DFT results

ωB97X-D3(BJ) gives the gas-phase ligand exchange Ni(acac)2 + SiH3N(CH3)2 → Ni(N(CH3)2)(acac) + SiH3OC(CH3)(CHC(CH3)(O)) (acac: acetylacetonate) (remark: a ground state's spin is unsure) a Ni–O interatomic distance for the bond that reacts in the first reactant of 1.93 Å, a Mayer's bond order for the reacting nickel-oxygen bond in the first-listed reactant of 1.03 and a q(Ni) (Hirshfeld, reactant 1) of 0.42 e.